First-principles data

AlIn2Sb3 (space group I-4m2) by rSCAN -> calculated maximum bandgap in the neighbourhood of the Fermi energy 0.567 eV, calculated energy gap between occupied and unoccupied states 0.567 eV